Simulation summary

Task: estimate the DFT (PBE) result for AgAuCl4 (I4/mcm, #140).
Answer: calculated density 4.99 g cm⁻³, formation energy with respect to competing phases 61 meV per atom and cohesion energy 2.24 eV/atom

Q: What does DFT (r2SCAN) give for NaAg2BiF6 (P2_1/c, #14)?
A: The volume is 15.3 Å^3/atom.

Q: What does hybrid DFT (HSE06) give for HgMoO4 (C2/c)?
A: The computed band gap is 3.57 eV.

Q: What does hybrid DFT (HSE06) give for Li2Y2CdTe5 (P3m1, #156)?
A: The ΔEf is -1.31 eV/atom.

Task: estimate the r2SCAN+U, harmonic result for TiOF2 (P-6m2, #187).
Answer: lowest q = 0 optical phonon wavenumber at the r2SCAN+U level (negative for an unstable mode) 16 cm-1, highest Γ-point phonon frequency without LO-TO splitting (r2SCAN+U) 878 cm-1, minimum phonon frequency over cell-doubling q-points calculated with r2SCAN+U (negative values indicate imaginary modes) -32 cm-1, lowest phonon frequency ω_min in r2SCAN+U (negative if imaginary, otherwise set to 0) -32 cm-1 and maximum phonon frequency (r2SCAN+U) 986 cm-1

Task: estimate the r2SCAN+rVV10 result for Rb2PdCl4 (P4/mmm, #123).
Answer: ΔEf -1.67 eV/atom

Task: estimate the DFT (PBE) result for CaW2O7 (R-3m, #166).
Answer: computed Eg (direct) 4.24 eV

Q: What does r2SCAN+rVV10 give for Li3GaP2 (Cmce, #64)?
A: The calculated density is 2.60 g cm⁻³, the formation energy with respect to competing phases is -39 meV per atom and the cohesion energy is 3.24 eV/atom.
In experiments on Li3GaP2 (fluorite type), the density is 2.48 g/cm³.

Q: What does a study of an altermagnet's splitting in HSE06 (with r2SCAN+U's k-mesh correction) give for MnGeCl4 (Fdd2, #43)?
A: The HSE06 mean altermagnetic band splitting is 0.035 eV.

Q: What does DFT (r2SCAN) give for Li2ZnSiS4 (I-42m, #121)?
A: The calculated density is 2.56 g cm⁻³ and the cohesion energy is 3.79 eV/atom.

Task: estimate the DFT (PBE) result for Ti4B6N (R-3m, #166) (no spin).
Answer: calculated density 4.65 g cm⁻³, cohesion energy 6.96 eV/atom and electronic DOS g(EF) 0.40 per eV per atom

Task: estimate the DFT (r2SCAN) result for BaCaFeRuO6 (R3, #146).
Answer: ΔEf -2.16 eV/atom

Task: estimate the DFT (PBE) result for Na3InO3 (P-1).
Answer: net spin moment 0.00 μ_B/atom

Task: estimate the DFT (PBE) result for MoFeP (P-62m, #189).
Answer: volume 12.2 Å^3/atom

Task: estimate the DFT (r2SCAN) result for RbAu4Sn2 (I422).
Answer: calculated density 9.27 g cm⁻³, formation energy with respect to competing phases 103 meV per atom, cohesion energy 3.13 eV/atom and electronic DOS g(EF) 0.42 per eV per atom

Task: estimate the r2SCANh result for Li3TlO2 (P2_1/m, #11).
Answer: ΔEf -1.64 eV/atom

Task: estimate the DFT (r2SCAN) result for NaMoSi2O6 (I4/m, #87).
Answer: net spin moment 0.00 μ_B/atom

Task: estimate the DFT (PBE) result for Rb2Ni3S4 (P6_3/mmc, #194).
Answer: calculated density 3.65 g cm⁻³, formation energy with respect to competing phases -119 meV per atom and cohesion energy 3.86 eV/atom

Task: estimate the DFT (r2SCAN) result for BaB2O3F2 (Pnc2, #30).
Answer: B0 100 GPa

Q: What does hybrid DFT (HSE06) give for SrLu2O4 (Pnma, #62)?
A: The ΔEf is -3.43 eV/atom.

Q: What does DFT (r2SCAN) give for Cs2NiO2 (I4/mmm, #139)?
A: The volume is 26.3 Å^3/atom.

Task: estimate the DFT (r2SCAN) result for YHfF7 (Ama2, #40).
Answer: computed band gap 7.59 eV

Task: estimate the DFT (PBE) result for Fe2CoPd (Fm-3m, #225).
Answer: maximum atomic magnetic moment μ_max 2.97 μ_B, saturation magnetic polarisation Js 1.80 T, magnitude of the spin polarisation P at the Fermi energy 82 % and FM stabilisation energy against the most favourable competing order 109 meV per magnetic atom

Task: estimate the DFT (PBE) result for Hf2Pd2Zn (P4/mbm, #127).
Answer: volume 18.5 Å^3/atom

Task: estimate the DFT (r2SCAN) result for BaLaFe2O6 (R-3, #148).
Answer: ΔEf -2.52 eV/atom

Task: estimate the r2SCAN+rVV10 result for MgFe2O4 (Imma, #74).
Answer: calculated density 4.60 g cm⁻³, formation energy with respect to competing phases -12 meV per atom and cohesion energy 5.41 eV/atom
As measured, MgFe2O4 (spinel, Fd-3m) has a density of 4.52 g/cm³ (given as specific gravity).

Q: What does DFT (r2SCAN) give for TiV2B2 (Cmmm)?
A: The volume is 10.4 Å^3/atom.

Task: estimate the PBEsol with Hubbard-I f levels result for M'-fergusonite EuTaO4.
Answer: computed Eg in the Hubbard-I limit (zero or 4f-level-limited) 3.5 eV

Task: estimate the a test of r2SCAN's magnetic order (no splitting calculated) result for BaRuO3 (P63/mmc).
Answer: HSE06 mean altermagnetic band splitting 0.000 eV

Q: What does r2SCAN+U fit to orders give for Mn5O8 (C2/m) (transition: Néel)?
A: The Néel temperature in the mean-field approximation from a fit to the energies of magnetic configurations is 151 K and the Curie–Weiss temperature ΘCW from exchange parameters fitted to magnetic orderings is 84 K.

Task: estimate the r2SCAN+U+V (U and V by linear response) result for Mn2(OH)3I (P21/m).
Answer: r2SCAN+U+V band gap 3.33 eV

Q: What does r2SCAN+rVV10 give for RbBi2F7 (P-3m1, #164)?
A: The volume is 15.2 Å^3/atom.